DFT results

dried amorphous SiO2, with strained, exposed Si and 1.4 free OH per nm², surface Si atom (bonded to H and 3 O; 1.3 Å below the adsorbate-free surface's top heavy atom) beside reacted SiHCl3 (split into Cl3Si (on O) and H (on Si)), coverage 0.69 per nm² by PBEsol ΔSCF on r2SCAN+rVV10 geometries (remark: its lab check passed, but had no case like this; one small patch, and a learned potential made the glass; the surface is metastable, as it has a lower form; other products may be lower) -> Si 2p3/2 XPS binding energy referred to the vacuum level of the surface before adsorption and calibrated to a single measured peak 108.13 eV, Si 2p3/2 relative binding energy (substrate line set to zero) -0.44 eV
Si(100)-(2×1):H with H–Si–Si–H dimers, surface Si atom (bonded to 2 Si, and to 2 F of the adsorbate; level with the adsorbate-free surface's top heavy atom) beside reacted SF6 (split into F4S (with no bond to the surface) and 2 × F (on Si)), coverage = 0.85/nm2 by HSE06 ΔSCF on r2SCAN+rVV10 geometries (remark: its lab check passed, but had no case like this; other products may be lower) -> Si 2p3/2 XPS binding energy referred to the vacuum level of the surface before adsorption and calibrated to a single measured peak 106.30 eV, Si 2p3/2 relative binding energy (substrate line set to zero) 2.39 eV
β-Si$_3$N$_4$(0001) surface with 6.0 OH and 6.0 NH groups per nm² by r2SCAN ΔSCF on r2SCAN+rVV10 geometries (remark: its lab check passed, but had no case like this; the surface is metastable, as it has a lower form) -> BE(Si 2p3/2) relative to E$_{vac}$ for interior atoms ~4 Å beneath the surface (single-line experimental calibration) 107.09 eV, BE(N 1s) relative to E$_{vac}$ for interior atoms ~4 Å beneath the surface (single-line experimental calibration) 402.82 eV
clean NiSi(010) (Pnma setting, b the shortest axis), surface Si atom (bonded to 4 Ni, and to C of the adsorbate; level with the adsorbate-free surface's top heavy atom) beside reacted CF3 (split into CF2 (on Si) and F (on Si)), coverage = 0.89/nm2 by RPBE ΔSCF on r2SCAN+rVV10 geometries (remark: its lab check passed, but had no case like this; the thin slab distorts; the surface is metastable, as it has a lower form; other products may be lower) -> Si 2p3/2 binding energy (referenced to the Fermi level, calibrated to one measured line) 99.20 eV, Si 2p3/2 relative binding energy (substrate line set to zero) -0.47 eV